{"formula": "Al1 B1 P2", "sg": "Pmn2_1", "case": "+1.6% uniaxial strain along [001]", "xc": "GW (G0W0@r2SCAN)", "theoretical E_gap [eV]": 1.53}
{"formula": "Nb1 Ni2 Zn3", "sg": "P4/mmm", "xc": "HSE12s", "theoretical E_gap [eV]": 0.00}
{"formula": "Hg2 Mg1 Te3", "sg": "Imm2", "case": "at 2 GPa", "xc": "LDA (VWN)", "theoretical E_gap [eV]": 0.16}
{"formula": "Mo1 Zn4", "sg": "Im-3m", "xc": "HISS", "theoretical E_gap [eV]": 0.00}
{"formula": "magnesium sulfate (MgSO4)", "sg": "Pmn2_1", "case": "on the lattice of CdSO4", "xc": "r2SCANh", "theoretical E_gap [eV]": 6.55}
{"formula": "Cu1 O1 Sc2", "sg": "R3m", "case": "-3% biaxial strain in the (0001) plane", "xc": "WC", "theoretical E_gap [eV]": 0.00}
{"formula": "Al1 B1 N2", "sg": "Pmn2_1", "case": "at 4 GPa", "xc": "DD-RSH-CAM", "theoretical E_gap [eV]": 6.52}
{"formula": "Ag1 Cu2 Ir1", "sg": "Pmm2", "xc": "DFT-PBEsol", "theoretical E_gap [eV]": 0.00}